DFT results

## AlNb3 (space group Pm-3n), free-standing [110] NW (diameter 0.46 nm), longitudinal transport at 300 K, one 7-atom Al2Nb5 unit per period
r²SCAN results
remark: not checked against measurements; magnetic here, unlike the bulk, perhaps spuriously
ballistic conductance for a Fermi level shift of -0.2 eV: 1.07 G₀
ballistic conductance for a Fermi level shift of -0.1 eV: 0.264 G₀
ballistic conductance for a Fermi level shift of +0.1 eV: 0.182 G₀
ballistic conductance for a Fermi level shift of +0.2 eV: 0.548 G₀

## amorphous SiBCN with 8% H (modelled as Si28B24N54C8H10), reaction Si-N + HBr → Si-Br + H-N of one molecule with one Si-N bond, at the bond with the lowest transition state found
rev-vdW-DF2 on r²SCAN+rVV10 geometries results
remark: barely checked against measurements; the glass is a bond-switching model; this glass's gap and easiest reactions may be those of defects; probably about 0.2 eV too low, to judge by coupled cluster on molecules; the molecule may have easier ways to react; the attacked bond doesn't fully break
energy barrier relative to the most stable pre-reaction complex at the bond: 0.20 eV

## clean W(110) surface after uptake of 3.5 S atoms/nm², removal of one surface atom as W(g), 0.85 nm^2 surface supercell
RPBE//r²SCAN+rVV10 results
remark: not checked against measurements; an upper bound
lowest-energy removal cost among the sites examined, any ligands taken off the surface: 8.80 eV

## h-BN, complex formed by an Al substitutional on B and a Si substitutional on B, at the measured lattice, charge 0, spin 1/2, about C1 symmetry, nucleus: N with 2 B at 1.43 to 1.44 Å and 1 Si at 1.71 Å, 1.71 Å from the atom with the most spin
HSE06 results
atomic p spin population ρp (PAW sphere): 0.032 electrons

## Ta2C (space group P-3m1), vacancy-mediated Fe diffusion, Ta-site substitutional–vacancy pair, vacancy also on the Ta site
RPBE on r²SCAN geometries results
local magnetic moment on Fe in the transition state: 1.86 μB

## monoclinic HfO2 (space group P21/c), Sn on Hf's site next to interstitial Cu, charge +2, spin 1/2, about C1 symmetry, nucleus: O with 1 Cu at 1.91 Å, 2 Hf at 2.15 to 2.21 Å and 1 Sn at 2.17 Å, 1.91 Å from the atom with the most spin
HSE06 results
¹⁷O HFC principal value Aii (lowest in magnitude): -15.8 MHz
¹⁷O principal hyperfine coupling constant (middle by magnitude): -15.8 MHz
largest-magnitude principal value of the ¹⁷O hyperfine tensor: -65.7 MHz
core correction A1c to the ¹⁷O Fermi-contact hyperfine coupling: 13.2 MHz

## a-InGaZnO (In:Ga:Zn = 1:1:4), In atom (neighbours O at 2.10, 2.14, 2.15, 2.16 and 2.36 Å; nearest metal In at 3.23 Å; 3.93 Å from the defect) at an O vacancy with one H 3.6 Å away (charge 0; as H on metal; the missing O was bonded to 2 In and 2 Zn; the metals nearest to the vacant site are In at 1.9 Å, In at 2.2 Å, Zn at 2.3 Å, Zn at 2.5 Å and In at 3.5 Å)
r²SCAN results
remark: a learned potential made the glass; it may ionize in a larger cell; this form is never the stable one in HSE06
s contribution to the local spin moment in the PAW sphere: 0.002 electrons
p-electron spin moment of the atom within its PAW sphere: 0.000 electrons
d spin density integrated over the atom's PAW sphere: 0.000 electrons

## surface reaction CH3CH(CH3)OH* → CH3CH(CH3)O* + H* over Rh(111) in the presence of 1.9 adsorbed acac groups per nm², 1.57 nm² cell, acac: acetylacetonate
optB88-vdW//rev-vdW-DF2 results
remark: the same calculation in rev-vdW-DF2 missed its lab check on clean surfaces' barriers; the barrier may be too high, as the path starts above the reactants' lowest state
Ea from the adsorbed reactant: 1.15 eV

## the reactant complex of the gas-phase protolysis Pt(CH3)2(cod) + CH3CH2OH → Pt(CH3CH2O)(CH3)(cod) + CH4, singlet; cod: 1,5-cyclooctadiene
PW6B95-D3(BJ)//ωB97X-D3(BJ) results
remark: not checked against measurements
enthalpy change from the free reactants at 298 K: -27.0 kJ/mol

## H-terminated Si(100)-(2×1) with one H per dimer atom, reaction Si-H* + Pt(acac)2 → Si-Pt(acac)* + Hacac (ligand exchange on a hydrogen-ended surface), slab area 1.18 nm² per cell
r²SCAN+rVV10 results
remark: not checked against measurements; a higher saddle may lie on the way; crowded by its periodic images
ΔE‡ relative to the adsorbed reactants: 1.12 eV
energy of the transition state with respect to the infinitely separated reactants: 0.36 eV
Eb,rev from an intermediate state: 1.60 eV
overall barrier Eb (biggest climb from any state to a downstream state, up to and including desorption): 1.12 eV

## CoSi2 (space group Fm-3m), Bi on Co's site, rich limits set by the pure elements or spontaneous vacancies, ignoring other compounds
r²SCAN results
remark: not checked against measurements
solution energy of Bi under Co-rich conditions, relative to bulk Bi: 5.23 eV
solution energy of Bi under Si-rich conditions, relative to bulk Bi: 4.00 eV

## bare Cu2O(111) surface, reaction CuCl(PMe3)* + PMe3(g) → CuCl(PMe3)2* at a top Cu atom (originally bonded to 1 O), 1.24 nm^2 surface supercell
rev-vdW-DF2//r²SCAN+rVV10 results
remark: not checked against measurements; a state may be metastable; its electronic state is in doubt
energy of reaction for ligand uptake: -1.17 eV

## bare rutile SnO2(110), ordered monolayer of C6H6O (R-OH → RO* + H*, R = phenyl, H* on a surface anion), 4.66 molecules per nm², 2 per cell
BEEF-vdW on rev-vdW-DF2 geometries results
remark: this kind of calculation missed its lab check; sensitive to the slab's thickness; such changes were mostly too negative; may be far off, as the layer closes the slab's gap
work function shift relative to the uncoated surface, from the vacuum potential step in the absence of band bending: -2.42 eV

## Al0.25Ga0.75N grown pseudomorphically on GaN(0001), Ga atom (bonded to 3 N at 1.86 to 1.87 Å; 2.4 Å from the defect's centre; 4.3 Å into the GaN from the interface at the N face (000-1) of GaN) at an N vacancy (charge +3; 3.6 Å into the GaN from the interface at the N face (000-1) of GaN) in a stack
PBEsol ΔSCF on HSE06 geometries results
remark: atoms' shifts narrowly missed their lab check; one small model of the interface; the alloy is an ordered stand-in; a final state kept from drawing electrons into an empty level
XPS binding-energy shift of Ga 2p from the same atom's defect-free value: 1.70 eV
Ga 2p core-level shift in the initial-state approximation, with respect to the same atom in the absence of the defect: 1.92 eV
final-state term of ΔEB(Ga 2p) relative to the same atom in the defect-free model: -0.22 eV

## amorphous In-Zn oxide (In:Zn = 1:5), O atom (bonded to 1 In and 3 Zn at 1.96 to 2.10 Å), defect-free, quenched sample 4
r²SCAN results
remark: such values missed their lab check; a learned potential made the glass; the sign means little, as η is near 1
¹⁷O NMR quadrupolar coupling parameter C_Q: 3.15 MHz
quadrupolar asymmetry parameter ηQ: 0.92

## InGaZnO4 with an amorphous structure, nearest metal to an H on metal at an O vacancy holding one H (charge -1; with two electrons trapped on metals)
r²SCAN results
remark: such values missed their lab check; a learned potential made the glass; some sites may ionize in a larger cell; some sites include a lasting rearrangement of the glass; most sites are probably less stable than at charge +1
average magnitude of C_Q(⁶⁷Zn) over 24 such Zn sites: 19.4 MHz
minimum absolute nuclear quadrupole coupling constant C_Q of zinc-67 among 24 sites where that atom is zinc: 7.5 MHz
⁶⁷Zn NMR quadrupolar coupling magnitude abs(C_Q), highest of 24 Zn sites: 35.0 MHz
1σ variation over 24 Zn sites in the unsigned ⁶⁷Zn NMR quadrupolar coupling C_Q: 6.4 MHz
mean magnitude of the nuclear quadrupole coupling constant C_Q of ⁶⁷Zn over the 16 sites bonded to 3 O and 1 H: 19.7 MHz
mean magnitude of the nuclear quadrupole coupling constant C_Q of ⁶⁷Zn over the 7 sites bonded to 4 O and 1 H: 18.0 MHz

## hydroxylated m-ZrO2(-111) slab with 4.5 bridge-bonded OH per nm² of surface, intact adsorbed EtI, surface coverage 0.75 nm⁻²
r²SCAN on r²SCAN+rVV10 geometries results
ΔE_vac relative to the adsorbate-free surface: -0.34 eV

## amorphous Ga-Zn-O with Ga:Zn = 2:1, Zn atom (bonded to 4 O; 3.71 Å from the defect) at an O vacancy holding one H (charge -1; as H on metal; the missing O was bonded to 3 Ga; nearest metals Ga at 1.2 Å, Ga at 1.8 Å, Ga at 2.8 Å, Ga at 2.9 Å and Zn at 3.5 Å)
r²SCAN results
remark: not checked against measurements; a learned potential made the glass; metals trap two of the electrons; without the cell's charged background, about 0.2 eV higher per unit of positive charge; with the core hole its sign may differ
Zn 1s XPS binding energy shift (initial-state approximation) referenced to the mean of all Zn sites in the defect-free film: -0.34 eV
Zn 1s BE shift (initial state only, same atom, defective minus pristine): -0.07 eV

## hydroxylated (111) surface of bixbyite-type In2O3 with a bridging OH coverage of 3.4 nm⁻², C atom (in CHO2; bonded to H and 2 O) of reacted HCOOH (split into CHO2 (on In) and H (on O)), surface coverage 0.56 nm⁻²
PBEsol ΔSCF on r²SCAN+rVV10 geometries results
remark: not checked against measurements; other products may be lower; less sure, as electrons probably drifted into a level that the hole pulls down
ΔEb(C 1s) relative to the C site with bonds to H and 2 O in an isolated HCOOH molecule: -2.75 eV

## P42/nmc-phase ZrO2 with 1.56% O-site vacancies left uncompensated, epitaxially matched to polar-phase (111) at 0% in-plane biaxial strain, oriented to minimize its own energy, Zr32O63 cell
r²SCAN+rVV10 results
remark: this method missed its lab check
ΔE relative to the polar Pca2_1 film: 24.8 meV per formula unit

## C-type Y2O3, complex formed by a F substitutional on O and a Hf substitutional on Y, charge -1, spin 1/2, on the Y site with 6 O at a mean 2.28 Å, about C1 symmetry, nucleus: F with 3 Y at 2.26 to 2.38 Å, part of the defect, 2.32 Å from the atom with the most spin
r²SCAN on HSE06 geometries results
site spin magnetisation (Voronoi-cell integration): 0.004 electrons

## Ga3AlP4 (space group P-43m), Pb on Al's site, an ordered alloy
DD-RSH-CAM results
remark: this method missed its lab check on levels
E_ZPL (hole capture, initial charge 0): 1.90 eV
lattice reorganization energy λ (h⁺ capture, initial q = 0): 0.22 eV
mean phonon energy ħω for hole capture at q = 0: 37 meV
lower limit of the Huang-Rhys parameter for hole capture at q = 0: 5.8
classical barrier for nonradiative hole capture in charge state 0: 3.26 eV
peak photon energy emitted if hole capture by the 0 charge state is radiative: 1.68 eV

## Pca2₁ Hf0.5Zr0.5O2 with 6.25% Mg on cation sites, compensated by vacancies on 3.12% of O sites, (001) film, -2% biaxial strain, Hf15Zr15Mg2O62 SQS cell, homogeneous polarization switching via the tetragonal phase
r²SCAN+rVV10 results
remark: not checked against measurements
ΔEsw (switching barrier): 31.4 meV per formula unit
energy offset of the reversed-polarization state from the starting state, without dopant migration: 11.5 meV per formula unit
ferroelectric polarization Ps along c, half of the total reversal 2P_s: 49.3 μC/cm2

## amorphous SiO2 with 4.1 F per nm², surface Si atom (bonded to 4 O, and to N of the adsorbate; 3.1 Å below the adsorbate-free surface's top heavy atom) beside intact adsorbed BuNH2, coverage 0.69 per nm²
PBEsol ΔSCF on r²SCAN+rVV10 geometries results
remark: its lab check passed, but had no case like this; one small patch, and a learned potential made the glass; the surface is metastable, as it has a lower form
EB(Si 2p3/2) (adsorbate-free surface E_vac = 0, calibrated to one experimental line): 109.03 eV
Si 2p3/2 binding energy shift relative to the substrate peak: -0.22 eV